{"compound": "Zn/Si co-substituted wurtzite AlN with cation-site fractions of 25% Zn and 25% Si", "system": "no applied stress, one SQS realization with cell contents Al24Zn12Si12N48", "method": "HSE06 on r2SCAN+rVV10 geometries", "remark": "this method missed its lab check", "computed energy band gap (counting any defect levels) [eV]": 3.64}